HSE06 predicts that Li2CdF6 (Fm-3m) has a lowest optical phonon frequency at Γ (imaginary shown as negative) of -238.2 cm^-1. PBEsol+D3(BJ) gives RbIF2 (P6_3/mmc, hexagonal) a V/N of 27.5 Å3/atom. PBEsol gives ZrPt8 (I4/mmm, tetragonal) a V/N of 15.4 Å3/atom. PBEsol gives CdHe2SnF6 (Fm-3m, cubic) a lowest optical phonon frequency at Γ (imaginary shown as negative) of -28.46 cm^-1, a direction-averaged optical dielectric constant of 2.154, a static refractive index n(0) averaged over directions of 1.468 and a refractive index difference n_e − n_o of 0.000. HSE06 gives BaGa2O4 (I4_1/a, tetragonal) a lowest optical phonon frequency at Γ (imaginary shown as negative) of -83.94 cm^-1. HSE06 predicts that Mg2Cd3S3Se2 (R3m, rhombohedral) (under biaxial strain of -3% in the (0001) plane) has a length of lattice vector a of 4.046 angstrom, a lattice parameter c of 52.50 angstrom, a crystallographic density D_x of 4.284 g/cc, a mean nearest-neighbour distance of 2.515 angstrom, a minimum first-shell distance around Se of 2.567 angstrom and a maximum first-shell Se–neighbour separation r_max of 2.628 angstrom. r2SCAN+D3(BJ)+SOC gives TiNb2C2 (R-3m, rhombohedral) an E_form of -0.83 eV atom⁻¹. PET-OMat-S (machine-learned potential) predicts that Nb2Mo3Al (R-3m, rhombohedral) (remark: without LO-TO splitting) has a highest-frequency Γ mode without LO–TO splitting of 473 cm^-1. OFR2 gives Sc2N (P6_3mc, hexagonal) ((11-20) in-plane biaxial strain of +3.6%, no out-of-plane cell relaxation) an average DOS within approximately ±0.2 eV of the Fermi level of 0.814 states/eV per atom, an E(ε) − E(0) of 28.90 meV atom⁻¹ and a mean biaxial stress (tension positive) of 7.814 GPa. r2SCAN+D3(BJ) gives Sr2Bi2O7 (Imma) an E_form of -1.93 eV atom⁻¹. PBEsol gives La2GaTe (Cmcm) an incompressibility of 56 GPa. PBEsol gives Sn3Si2Ge (Imm2, orthorhombic) (under biaxial strain of -1% in the (001) plane) an E(ε) − E(0) of 1.747 meV atom⁻¹ and a mean biaxial stress (tension positive) of -1.033 GPa. HSE06 predicts that Mg3Ir2Cu (Cmmm, orthorhombic) (remark: without LO-TO splitting) has a highest-frequency Γ mode without LO–TO splitting of 357 cm^-1. r2SCAN gives AgZnAlSe3 (P1, triclinic) a length of lattice vector a of 3.995 angstrom, a lattice constant b of 5.918 angstrom, a lattice parameter c of 7.066 angstrom, a crystallographic density D_x of 5.036 g/cc, a mean nearest-neighbour distance of 2.431 angstrom and an average distance between Al and its 4 nearest neighbours of 2.412 angstrom. AM05 predicts that Si2GeC (P-4m2, tetragonal) has a V/N of 15.0 Å3/atom. r2SCAN predicts that Cs2CaCl2I2 (I4/mmm, tetragonal) (+3% uniaxial deformation along [100], cell otherwise fixed) has a mean nearest-neighbour distance of 3.144 angstrom, a minimum first-shell distance around Cs of 3.725 angstrom and a maximum first-shell Cs–neighbour separation r_max of 3.983 angstrom.